First-principles data

We ran DFT-r2SCAN on Mo5Mn [No. 65] (remark: not the ground state) and found that its crystallographic density D_x is 9.671 g/cm3, its mean distance to the closest neighbouring atom is 2.688 Å, its unit-cell parameter a is 4.453 Å, its unit cell dimension b is 9.352 Å, its c-axis lattice parameter is 4.409 Å and its average of the 8 shortest interatomic distances from the Mn site is 2.721 Å.
When MoW4Ta2 [No. 166] is calculated with EAM (force field), the compression modulus is 260 GPa.
We ran DFT-PBEsol on Ni12CoFe3 [No. 123] and found that its cell volume per atom is 10.6 Å³ per atom.
We ran PBEsol+DMFT on PtRh2Mg6 [No. 164] (+1% biaxial strain in the (0001) plane) and found that its calculated E_g is 0.00 eV.
When Pb3CdTe4 [R-3m] is calculated with HLE17, the calculated E_g is 0.94 eV.
We ran PET-OMat-S (machine-learned potential) on BeHg3S4 [P-43m] (at 2 GPa) and found that its cell volume per atom is 22.4 Å³ per atom.
When ordered Hf0.75Zr0.25P [No. 156] is calculated with BEEF-vdW, the ΔE_f is -1.30 eV per atom.
We ran DFT-HSE06 on ScGaAl2N4 [Cmmm] (at 6 GPa) and found that its cell volume per atom is 9.2 Å³ per atom.
When Pb5Hf3Ti2O15 [R3m] is calculated with DFT-HSE06, the calculated minimum direct energy gap is 3.871 eV.
We ran DFT-r2SCAN on NiMo2W [No. 166] and found that its calculated E_g is 0.00 eV.
When GaPt2Si [No. 11] is calculated with DFT (LDA) (remark: doubtful: it includes the strain energy of another functional's geometry), the ΔE_f is -0.70 eV per atom.
We ran GW (G0W0@r2SCAN) on cyclododecasulfur (sulfur) (+3% biaxial strain in the (001) plane, other dimensions held) and found that its calculated minimum direct energy gap is 4.077 eV.
When SrTlF3 [No. 221] is calculated with DFT-r2SCAN, the median optical transition energy is 8.646 eV.
When Cd2NiC10N4O8H14Cl4 [P-1] is calculated with DFT-PBEsol, the ΔE_f is -0.64 eV per atom.
When Ni4ZrHf2As4 [No. 121] is calculated with MACE-MPA-0 (machine-learned potential), the elastic modulus C44 is 58.89 GPa, the VRH Poisson's ratio is 0.299, the polycrystalline P-wave velocity is 4.968 km/s, the v_t (polycrystal) is 2.658 km/s and the Debye temperature from elastic wave velocities is 342.3 K.
When Al2WTi2 [No. 12] (at 15 GPa) is calculated with DFT-HSE06, the calculated E_g is 0.00 eV.